Calculated properties

According to PET-MAD-S 1.6 (machine-learned potential), Ra2ZnSeO6 [Fm-3m, no. 225] (remark: doubtful: the cell is unstable against strain in DFT) has a G_VRH of 71.75 GPa, an aggregate Young's modulus Y (VRH) of 183.2 GPa, a single-crystal elastic constant C11 of 188.7 GPa, a single-crystal elastic constant C12 of 111.1 GPa, a single-crystal elastic constant C44 of 108.2 GPa and a Hill-averaged Poisson ratio of 0.277. At the PET-MAD-S 1.6+D3(BJ) (machine-learned potential) level, Al6N5P [P31m, no. 157] shows a G_VRH of 106.3 GPa, an aggregate Young's modulus Y (VRH) of 266.1 GPa, a single-crystal elastic constant C11 of 334.9 GPa, a single-crystal elastic constant C12 of 112.3 GPa, a single-crystal elastic constant C13 of 99.06 GPa and a single-crystal elastic constant C33 of 315.9 GPa. At the PET-OMat-S (machine-learned potential) level, MgAgVO4 [I-4, no. 82] shows a G_VRH of 18.22 GPa, an aggregate Young's modulus Y (VRH) of 48.54 GPa, a single-crystal elastic constant C11 of 71.56 GPa, a single-crystal elastic constant C12 of 43.50 GPa, a single-crystal elastic constant C13 of 35.77 GPa and a single-crystal elastic constant C33 of 63.62 GPa. At the SevenNet-l3i5 (machine-learned potential) level, TiCuAl4 [Amm2, no. 38] shows a G_VRH of 24.23 GPa, an aggregate Young's modulus Y (VRH) of 67.21 GPa, a Hill-averaged Poisson ratio of 0.387, a polycrystalline longitudinal elastic wave velocity vl of 5.730 km/s, a polycrystalline shear wave velocity of 2.464 km/s and a Debye temperature from elastic wave velocities of 334.6 K. At the GFN1-xTB (tight binding) level, NbV3C4 [Pm-3m] shows a G_VRH of 113.8 GPa, an aggregate Young's modulus Y (VRH) of 294.2 GPa, a single-crystal elastic constant C11 of 486.1 GPa, a single-crystal elastic constant C12 of 110.2 GPa, a single-crystal elastic constant C44 of 80.42 GPa and a Hill-averaged Poisson ratio of 0.292. At the SevenNet-0 (machine-learned potential) level, Fe2Ni2Tl [R-3m, no. 166] shows a G_VRH of 28.13 GPa, an aggregate Young's modulus Y (VRH) of 77.44 GPa, a single-crystal elastic constant C11 of 190.8 GPa, a single-crystal elastic constant C12 of 102.1 GPa, a single-crystal elastic constant C13 of 94.53 GPa and a single-crystal elastic constant C33 of 91.77 GPa. At the PBEsol level, K2NaLiTeSe [I212121] shows a G_VRH of 10.99 GPa, an aggregate Young's modulus Y (VRH) of 28.07 GPa, a highest Γ-point phonon frequency of the simulation cell of 289.6 cm⁻¹, an enthalpy of mixing ΔH_mix from the P-4m2 end members K2NaLiTe2 and K2NaLiSe2 of 10.61 meV/atom, a Hill-averaged Poisson ratio of 0.277 and a polycrystalline longitudinal elastic wave velocity vl of 3.451 km/s. According to MACE-MPA-0 (machine-learned potential), Mg2LaGdSc4Pt4 [C2/m, no. 12] has a G_VRH of 28.82 GPa, an aggregate Young's modulus Y (VRH) of 75.91 GPa, a highest Γ-point phonon frequency of the simulation cell of 267.9 cm⁻¹, an enthalpy of mixing ΔH_mix from the P-3m1 end members MgLaSc2Pt2 and MgGdSc2Pt2 of 1.689 meV/atom, a Hill-averaged Poisson ratio of 0.317 and a polycrystalline longitudinal elastic wave velocity vl of 3.587 km/s. At the PET-MAD-S 1.6 (machine-learned potential) level, Ca3Cd2Al [P4/mmm] shows a G_VRH of 21.29 GPa, an aggregate Young's modulus Y (VRH) of 53.19 GPa, a single-crystal elastic constant C11 of 49.29 GPa, a single-crystal elastic constant C12 of 27.65 GPa, a single-crystal elastic constant C13 of 29.07 GPa and a single-crystal elastic constant C33 of 47.54 GPa. At the BEEF-vdW level, A15 Ta3Pt shows a G_VRH of 99.41 GPa, an aggregate Young's modulus Y (VRH) of 259.6 GPa, a single-crystal elastic constant C11 of 434.9 GPa, a single-crystal elastic constant C12 of 116.1 GPa, a single-crystal elastic constant C44 of 71.77 GPa and a Hill-averaged Poisson ratio of 0.305. According to PET-OMat-S (machine-learned potential), BeHg2Zn2Te5 [R3m, no. 160] has a G_VRH of 17.69 GPa, an aggregate Young's modulus Y (VRH) of 46.20 GPa, a single-crystal elastic constant C11 of 62.89 GPa, a single-crystal elastic constant C12 of 25.38 GPa, a single-crystal elastic constant C13 of 25.65 GPa and a single-crystal elastic constant C33 of 80.28 GPa. According to rVV10, ZnPSeS2 [P-1, no. 2] has a G_VRH of 14.89 GPa, an aggregate Young's modulus Y (VRH) of 38.89 GPa, a highest Γ-point phonon frequency of the simulation cell of 522.0 cm⁻¹, an enthalpy of mixing ΔH_mix from the R-3 end members ZnPS3 and ZnPSe3 of 3.059 meV/atom and a Hill-averaged Poisson ratio of 0.306. At the PET-MAD-S 1.6 (machine-learned potential) level, BaSrCu2S2F2 [P4mm, no. 99] shows a G_VRH of 30.89 GPa, an aggregate Young's modulus Y (VRH) of 80.47 GPa, a single-crystal elastic constant C11 of 119.1 GPa, a single-crystal elastic constant C12 of 36.26 GPa, a single-crystal elastic constant C13 of 50.97 GPa and a single-crystal elastic constant C33 of 96.49 GPa. According to PET-OMat-S (machine-learned potential), BeOsSi [I4mm, no. 107] has a G_VRH of 171.7 GPa, an aggregate Young's modulus Y (VRH) of 416.3 GPa, a single-crystal elastic constant C11 of 442.1 GPa, a single-crystal elastic constant C12 of 127.0 GPa, a single-crystal elastic constant C13 of 131.2 GPa and a single-crystal elastic constant C33 of 511.9 GPa. According to SevenNet-l3i5+D3(BJ) (machine-learned potential), ScPdAs [F-43m, no. 216] has a G_VRH of 16.26 GPa, an aggregate Young's modulus Y (VRH) of 46.82 GPa, a single-crystal elastic constant C11 of 138.3 GPa, a single-crystal elastic constant C12 of 124.1 GPa, a single-crystal elastic constant C44 of 28.06 GPa and a Hill-averaged Poisson ratio of 0.439. According to PET-OMat-S (machine-learned potential), FeIr5 [Cmmm] has a G_VRH of 184.8 GPa, an aggregate Young's modulus Y (VRH) of 422.6 GPa, a Hill-averaged Poisson ratio of 0.143, a polycrystalline longitudinal elastic wave velocity vl of 4.711 km/s, a polycrystalline shear wave velocity of 3.040 km/s and a Debye temperature from elastic wave velocities of 411.5 K. At the MACE-MPA-0 (machine-learned potential) level, HfIr2B2 [I4/mmm, no. 139] shows a G_VRH of 122.5 GPa, an aggregate Young's modulus Y (VRH) of 318.4 GPa, a single-crystal elastic constant C11 of 367.1 GPa, a single-crystal elastic constant C12 of 215.0 GPa, a single-crystal elastic constant C13 of 190.5 GPa and a single-crystal elastic constant C33 of 457.6 GPa. According to SevenNet-0 (machine-learned potential), BeAl2SiN4 [I-42m, no. 121] has a G_VRH of 114.2 GPa, an aggregate Young's modulus Y (VRH) of 287.4 GPa, a single-crystal elastic constant C11 of 278.6 GPa, a single-crystal elastic constant C12 of 152.1 GPa, a single-crystal elastic constant C13 of 158.3 GPa and a single-crystal elastic constant C33 of 294.6 GPa. At the SevenNet-0 (machine-learned potential) level, Ta5Mo [P-3m1] shows a G_VRH of 18.77 GPa, an aggregate Young's modulus Y (VRH) of 54.64 GPa, a single-crystal elastic constant C11 of 231.7 GPa, a single-crystal elastic constant C12 of 195.6 GPa, a single-crystal elastic constant C13 of 190.0 GPa and a single-crystal elastic constant C33 of 223.7 GPa. At the PET-OMat-S (machine-learned potential) level, CaZrIr2Al [I-4m2, no. 119] shows a G_VRH of 34.02 GPa, an aggregate Young's modulus Y (VRH) of 93.09 GPa, a single-crystal elastic constant C11 of 141.6 GPa, a single-crystal elastic constant C12 of 101.2 GPa, a single-crystal elastic constant C13 of 93.47 GPa and a single-crystal elastic constant C33 of 212.3 GPa. At the MACE-MPA-0 (machine-learned potential) level, Y2Zn4AlGa3 [C222] shows a G_VRH of 45.86 GPa, an aggregate Young's modulus Y (VRH) of 116.6 GPa, a highest Γ-point phonon frequency of the simulation cell of 272.0 cm⁻¹, an enthalpy of mixing ΔH_mix from the I4/mmm end members YZn2Ga2 and YZn2Al2 of 0.225 meV/atom, a Hill-averaged Poisson ratio of 0.271 and a polycrystalline longitudinal elastic wave velocity vl of 4.907 km/s. According to Stillinger-Weber (force field), ZnCdHg2S4 [I-4, no. 82] has a G_VRH of 26.42 GPa, an aggregate Young's modulus Y (VRH) of 69.94 GPa, a highest Γ-point phonon frequency of the simulation cell of 416.8 cm⁻¹, an enthalpy of mixing ΔH_mix from the I-42d end members CdHgS2 and ZnHgS2 of 4.771 meV/atom, a Hill-averaged Poisson ratio of 0.324 and a polycrystalline longitudinal elastic wave velocity vl of 4.040 km/s. According to SevenNet-l3i5+D3(BJ) (machine-learned potential), MgCdZnO3 [R3m, no. 160] has a G_VRH of 28.03 GPa, an aggregate Young's modulus Y (VRH) of 77.82 GPa, a single-crystal elastic constant C11 of 154.2 GPa, a single-crystal elastic constant C12 of 92.97 GPa, a single-crystal elastic constant C13 of 92.17 GPa and a single-crystal elastic constant C33 of 182.1 GPa. At the PET-OMat-S+D3(BJ) (machine-learned potential) level, Cs2LiInI4 [P2/m, no. 10] shows a G_VRH of 5.54 GPa, an aggregate Young's modulus Y (VRH) of 14.66 GPa, a Hill-averaged Poisson ratio of 0.323, a polycrystalline longitudinal elastic wave velocity vl of 2.239 km/s, a polycrystalline shear wave velocity of 1.145 km/s and a Debye temperature from elastic wave velocities of 108.2 K.